Calculated properties

Q: What does r²SCAN molecular dynamics give for the Al PKA in aluminium oxide (corundum phase, 190 atoms, 0 K, one run, recoil atom 6-fold coordinated by O, initial kinetic energy 42.8 eV, directed at ≈3° to [11-20] and 29° to the vector toward a coordinating atom, along a line passing 0.2 Å from the Al atom 4.8 Å in front)?
A: The kinetic energy of the primary knock-on atom at 3.22 fs is 37.89 eV, the kinetic energy of the primary knock-on atom at 5.19 fs is 28.99 eV, the kinetic energy of the primary knock-on atom at 7.32 fs is 21.25 eV, the kinetic energy of the primary knock-on atom at 10.71 fs is 16.65 eV, the kinetic energy of the primary knock-on atom at 16.81 fs is 10.15 eV and the kinetic energy of the primary knock-on atom at 24.56 fs is 1.72 eV.

Task: estimate the DFT (r2SCAN) result for O_i in beta-silicon nitride (P6_3/m, no. 176) (most stable geometry for each charge state) (remark: the supercell may bias an open shell's anisotropy; not checked against measurements).
Answer: slope of defect formation energy vs. (001) biaxial tensile strain, charge state +1, Fermi level at VBM -373 meV/%, strain derivative of the defect formation energy for uniaxial stress along [100] (tensile strain positive), charge state +1, EF at the VBM, minimum over defect orientations -166 meV/% and upper limit over orientations of the formation energy vs. tensile strain slope, uniaxial stress along [100], charge +1, Fermi energy at the valence band edge -46 meV/%

Q: What does r²SCAN+rVV10//rev-vdW-DF2 give for the reaction CH3* → CH2* + H* on Ni/Si-terminated NiSi(111) (remark: the same calculation in rev-vdW-DF2 missed its lab check)?
A: The activation barrier relative to the adsorbed reactant is 1.51 eV.

Task: estimate the ωB97M-V//ωB97X-D3(BJ) result for cleavage of free WHF4⁺ into WHF3 and F with the charge retained on the F fragment (remark: not checked against measurements).
Answer: energy change on dissociation at 0 K 13.26 eV

Task: estimate the ωB97X-D3(BJ) result for gaseous As(NH2)2⁺ (singlet, cation of: diamidoarsenic).
Answer: As Hirshfeld charge 0.66 e and Hirshfeld charge per amido ligand 0.17 e

Task: estimate the detailed balance with unit sticking on r²SCAN+rVV10//rev-vdW-DF2 result for Al(C2H5)Br2/Al3Ta(110) (Al-terminated) (remark: the same calculation in rev-vdW-DF2 missed its lab check on binding energies).
Answer: log10 k_des (s⁻¹) at 200 °C -5.8, log10 k_des (s⁻¹) at 300 °C -1.8 and log10 k_des (s⁻¹) at 400 °C 1.1

Task: estimate the r²SCAN+rVV10 result for a free-standing (011) film of 4 cation layers cut from polar orthorhombic (Pca21) Hf0.5Zr0.5O2 (polar axis c, Hf and Zr in alternate planes, 1×2 cell, with 1 × (O²⁻ added on the positive face and O²⁻ taken off on the negative face) per 75 Å² cell, faces named by its polarization as cut) (remark: not checked against measurements).
Answer: energy of the parent bulk crystal relative to the bulk monoclinic (P21/c) phase 38.7 meV per cation

Q: What does r²SCAN + Landauer transport give for Ta in fcc Cu (at the Σ3 (112)[1-10] STGB) (substitutional at Cu site, 6.39 solute atoms/nm²) (remark: this method missed its lab check on pure metals' clean boundaries; the solute changed the boundary's structure; may not be converged)?
A: The excess specific resistance relative to the clean boundary is 0.486 fΩ m², the specific resistance is 0.591 fΩ m², the average reflection probability R is 40.0 % and the areal Landauer conductance is 0.6762 ×10¹⁵ S/m².

Task: estimate the LAK on r²SCAN geometries result for an O atom (bonded to 1 In, 1 Ga and 1 Zn at 1.86 to 2.05 Å) in amorphous InGaZnO4 of low density (4.75 g/cm³) (defect-free, quenched sample 5) (remark: such values missed their lab check; a learned potential made the glass).
Answer: electric quadrupole coupling constant C_Q of the O-17 nucleus 4.96 MHz

Task: estimate the r²SCAN-D4/SMD//B3LYP-D4 with no outer waters result for the aqueous conversion of [In(NO3)(H2O)5]²⁺ (octahedral, singlet, ligand bound by 1 O) to [In(NO3)(H2O)5]²⁺ (pentagonal bipyramidal, singlet, ligand bound by 2 O) (ligand, in any protonation state: nitrate) (remark: not checked against measurements).
Answer: standard Gibbs energy change (ΔG°, 25 °C) -5.8 kJ/mol

Q: What does rev-vdW-DF2//r²SCAN+rVV10 give for the etch step CHF3(g) → CHF2 (on 1 Mg and 1 O) + F (on 1 Mg) (CHF3 breaking its C-F bond) on clean MgO(100) surface (1.41 nm² surface cell) (remark: not checked against measurements)?
A: The ΔE_ads prior to reaction (< 0 when bound) is -0.26 eV and the reaction energy from separated reactants to product is -0.11 eV.

Task: estimate the DFT (r2SCAN) result for heavily beryllium-doped GaN (P63mc, 2.78% of the gallium replaced, 1.2×10²¹ dopant atoms/cm³) (regularly spaced neutral dopants, constrained to the pristine r2SCAN cell, no SO coupling) (remark: not checked against measurements).
Answer: hole Fermi energy (Ev − EF) with the acceptors replaced by host atoms and their holes compensated by jellium 0.159 eV

Q: What does ωB97X-D3(BJ) give for the encounter complex for gas-phase conversion of AlH(CH3)2 and AlI3 into AlH(CH3)I and Al(CH3)I2 by ligand exchange (calculated as a singlet)?
A: The entropy relative to the separated reactants at 298 K and 1 bar is -171.2 J/(mol K), the internuclear distance R(Al–Al) of the extra bond between the two reacting species is 2.84 Å, the Mayer bond index of the additional Al–Al bond between the reactant fragments is 0.20, the length of the additional H-Al bond between the two reactants is 1.67 Å, the H-Al MBO (additional reactant–reactant bond) is 0.53 and the overall charge on the first reactant's atoms by Hirshfeld (stockholder) partitioning is 0.01 e.

Q: What does B3LYP-D4/C-PCM with no outer waters give for aqueous [Ti(C6H4NO2)(OH)3(H2O)] (distorted octahedral, singlet, ligand bound by 1 carboxyl O and 1 ring N; ligand, in any protonation state: picolinate)?
A: The maximum harmonic vibrational wavenumber is 3830 cm-1.

Task: estimate the r²SCAN+rVV10 result for a Si atom (in ClSi; bonded to Cl, and to 3 Rh of the surface) of reacted SiH3Cl (split into ClSi (on Rh) and 3 × H (on Rh)) on clean Rh(111) (adsorbate coverage of 1.01 per nm²) (remark: other products may be lower).
Answer: bond distance R(Si–Cl) 2.03 Å, interatomic distance of the Si-Rh bond (adsorbate to substrate) 2.27 Å and vertical offset Δz from the highest non-H atom of the pre-adsorption surface 1.7 Å

Q: What does ωB97M-V//ωB97X-D3(BJ) give for the gas-phase dissociative electron attachment e⁻ + Si(NEtMe)(OMe)3 → Si(NEtMe)(OMe)2⁻ + OCH3 (remark: not checked against measurements)?
A: The thermodynamic threshold energy at 0 K is 3.89 eV.